Calculated properties

Task: estimate the TASK result for NaLiAl2Se4 in I-4.
Answer: CBM effective mass 0.55 m₀

Task: estimate the mBEEF result for Cl substituting for B in Mg2Rh5GaB2 in P4/mbm (1 in 8) (remark: doubtful: it includes the strain energy of another functional's geometry).
Answer: energy of substitution 4.9 eV

Task: estimate the DFT (PBEsol) result for NaLiAg4Cl6 in Cmmm.
Answer: Li–neighbour distance averaged over the 6 closest atoms 2.678 Å

Q: What does r2SCAN meta-GGA give for a neutral Ag-on-Y antisite in Y2PtAg in P4/mmm (32-atom cell, from the pure elements)?
A: The formation energy is 0.8 eV.

Task: estimate the HSE06 hybrid DFT result for neutral interstitial As in InAl2NAs2 in I-4m2 (30-atom cell).
Answer: theoretical largest E_g near the Fermi energy 0.722 eV and theoretical highest occupied to lowest unoccupied eigenvalue gap 0.000 eV

Q: What does DFT-LDA give for a (100)-oriented surface of MgCdSSe in Pmn21 (10.4 Å film)?
A: The CBM depth below vacuum is 4.2 eV.

Q: What does PET-MAD-S 1.6 (machine-learned potential) give for Rh2B in Pnnm (remark: doubtful: it relaxed to a cell whose proportions differ from the given one's by over 8%)?
A: The average volume per atom is 12 Å3/atom.

Task: estimate the r2SCAN meta-GGA result for a (11-20)-oriented surface of Ti2CoNi2Si4 in P3m1 (7.7 Å film).
Answer: electron work function 4.4 eV

Q: What does HSE12 give for a (010)-oriented surface of Sc2TiRu3Si3 in Amm2 (17.4 Å film)?
A: The electron work function is 3.9 eV.

Q: What does WC give for a neutral Ta vacancy in Ta2W2MoRu5 in P2/m (30-atom cell)?
A: The density of states within about 0.4 eV of the Fermi energy is 0.546 states/eV per atom.

Task: estimate the r2SCAN meta-GGA result for the (11-20) surface of HfNiGe in P63mc (8.1 Å film).
Answer: electron work function 4.3 eV

Q: What does SevenNet-l3i5 (machine-learned potential) give for Li12Bi3Sb in Imm2?
A: The highest Γ-point phonon frequency of the simulation cell is 402.4 1/cm and the E_mix (ref. Li3Bi and Li3Sb, both P63/mmc) is 0.588 meV atom⁻¹.